Simulation summary

Q: What does DFT (r2SCAN) give for an O atom (bonded to 2 In and 1 Ga; 2.81 Å from the defect) at an O vacancy (charge +2; the missing O was bonded to 1 In and 2 Ga; nearest metals Ga at 1.9 Å, Ga at 2.0 Å, In at 2.4 Å, Ga at 3.3 Å and Ga at 3.5 Å) in low-density amorphous InGaZnO₄ (4.75 g/cm³) (remark: such values missed their lab check; a learned potential made the glass)?
A: The ¹⁷O quadrupolar coupling constant C_Q is 5.36 MHz and the asymmetry parameter η of the electric field gradient tensor is 0.21.

Q: What does r2SCAN+rVV10 give for the removal of one surface atom as SiF4(g) on rearranged form of amorphous Si3N4 with F and NH, after replacing 1.7 N per nm² by 3 F each (1.16 nm² cell) (remark: not checked against measurements; a rebuilt layer, which a real surface needn't reach; an upper bound; one patch of a glass that a learned potential made)?
A: The lowest removal energy found among the sites, with any ligands supplied by the surface is 5.15 eV.

Q: What does DFT (r2SCAN) give for a carbon–gallium defect pair (CSi–GaSi) in diamond cubic Si (charge -1, C3v symmetry, local vibrational mode: the highest of 2, 2-fold degenerate)?
A: The proportion of the vibrational mode's kinetic energy localised on the carbon of the defect is 0.81, the kinetic energy fraction of the mode localised on the largest contributor of the 3 Si neighbours at 1.97 Å from the defect C is 0.06, the mode KE fraction on one Si at 1.97 Å from defect C (2nd highest of 3 values) is 0.06 and the kinetic energy fraction of the mode localised on the 3rd largest contributor of the 3 Si neighbours at 1.97 Å from the defect C is 0.06.

Q: What does r2SCAN+rVV10 give for the reaction HfCp(NMe2)3 → C11H22HfN3* + H* (by C-H scission; HfCp(NMe2)3 = (cyclopentadienyl)tris(dimethylamido)hafnium) at a full inhibitor layer of pyridine (bound by pyridine → C5H4N* + ½ H2; 4.7 per nm²), less one molecule per cell, on bare W(110) (1.48 nm² cell) (remark: the inhibitors move aside, over an unknown barrier)?
A: The interatomic distance between the reacting carbon and hydrogen atoms at the transition state is 1.67 Å, the interatomic distance between the reacting hydrogen and tungsten atoms at the transition state is 2.26 Å and the interatomic distance between the reacting carbon and tungsten atoms at the transition state is 3.38 Å.

Task: estimate the RPBE on r2SCAN geometries result for a substitutional ruthenium impurity at the tantalum site (RuTa) in trigonal Ta₂N (space group P3̄1m, no. 162) (remark: not checked against measurements).
Answer: dissolution energy of Ru with elemental bulk Ru and Ta as reference states 2.07 eV

Q: What does HISS give for hydrogen interstitial (H_i) in amorphous Ga-Zn oxide with Ga:Zn = 5:1 (174-atom sample no. 5, Fermi level at the conduction band minimum, against ½H2) (remark: a learned potential made the glass; not checked against measurements)?
A: The formation energy at the most stable site in charge state +1 is 0.17 eV, the E_form at the most stable site (q = -1, hydride only for q = -1) is -0.47 eV and the lowest formation energy over all sites for a hydroxyl next to two trapped electrons at charge -1 is -0.53 eV.

Task: estimate the HSE06-D3(BJ)//r2SCAN+rVV10 result for the reaction AlBr3* → AlBr3(g) at the added Al atom (originally bonded to 5 F) on α-AlF3(01-12) with one added AlF3 unit (1.92 nm² cell) (remark: not checked against measurements; a state may be metastable).
Answer: ΔE_des of the etch product 2.70 eV

Q: What does RPBE//r2SCAN+rVV10 give for the etch step *RuF4 + *F → RuF5(g) (the Ru is an adatom, and takes F from the terrace) on Ru(0001) with 1.0×10¹⁴ F/cm² on its terrace (1.01 nm² cell) (remark: not checked against measurements; other bonds change too; the open-shell product is less sure)?
A: The reaction energy of the product desorption step is 2.94 eV and the desorption energy of the gaseous product from its lowest adsorbed form found is 2.71 eV.

Task: estimate the RPBE//rev-vdW-DF2 result for AlBr* + * → Al* + Br* on Mo(321), with * a surface site.
Answer: energy barrier for the surface reaction from the adsorbed initial state 0.08 eV and energy of the activated complex relative to the reactant in the gas phase -3.09 eV

Q: What does r2SCAN+rVV10//rev-vdW-DF2 give for the Co(0001) surface reaction H* + AlCl* → HCl* + Al* (remark: this method puts whole depositions too far uphill)?
A: The energy of reaction with all species adsorbed separately is 2.66 eV.

Q: What does r2SCAN-D4//ωB97X-D3(BJ) give for the gas-phase dissociative ionization e⁻ + SiFBr2 → SiFBr⁺ + Br + 2 e⁻ (remark: not checked against measurements)?
A: The thermochemical onset at 0 K is 12.02 eV.

Q: What does rev-vdW-DF2//r2SCAN+rVV10 give for the reaction Hf(OCH3)4* + 4 H* (on O) → Hf vacancy holding 4 H + Hf(OCH3)4(g) at a top Hf atom (originally bonded to 6 O) on pristine monoclinic HfO₂(1̄11) (1.31 nm² cell) (remark: not checked against measurements; a state may be metastable)?
A: The ΔE_des of the etch product is 3.94 eV.

Q: What does DD-PBE0 on HSE06 geometries give for a substitutional arsenic impurity at the zirconium site (AsZr) in m-ZrO₂ (charge -2, spin 1/2, about C1 symmetry, nucleus: O with 1 As at 1.85 Å and 2 Zr at 2.04 to 2.19 Å, 1.85 Å from the atom with the most spin) (remark: this charge is never the stable one)?
A: The isotropic hyperfine interaction with the oxygen-17 nucleus is -7.09 MHz, the uniaxial hyperfine constant b of the oxygen-17 nucleus (A∥ = a + 2b) is -8.25 MHz, the ¹⁷O CQ is -3.95 MHz and the spin density integrated over the atom's Voronoi cell is 0.063 electrons.

Q: What does DFT (r2SCAN) give for As-doped 3C-SiC (F-43m, 4.5×10²⁰ cm⁻³, 0.926% of C sites substituted) (periodic array of neutral dopants, at the undoped r2SCAN lattice, no spin-orbit coupling) (remark: not checked against measurements)?
A: The number of free electrons per dopant atom is 1.

Task: estimate the DFT (r2SCAN) result for a C dangling bond (backed by three Si, a C adatom over a second-layer C) near the interface of nitrided SiO2 on the polar faces of 4H-SiC (0.5 Å into the amorphous SiO2 from interface 1, the Si face, (0001), of 4H-SiC against nitrided SiO2, total charge 0, reaction: C• + H2 → C-H + H) (remark: one path at one site in one model; the same calculation in HSE06 missed its lab check).
Answer: forward reaction barrier 0.33 eV, back-reaction barrier, Eb,rev 0.29 eV and reaction energy 0.04 eV

Q: What does DFT (r2SCAN) give for the L12 Al3Sc(111) / about 5 Å of melt-quenched TiN / L12 Al3Sc(111) junction (the lowest in energy of 3 small samples, listed from the bottom up, close-packed rows parallel, the two leads aligned) (remark: a learned potential made the glass; the film has reacted with the leads)?
A: The mean Bader partial charge of N in the interlayer is -2.01 e and the mean Bader partial charge of Ti in the interlayer is 1.38 e.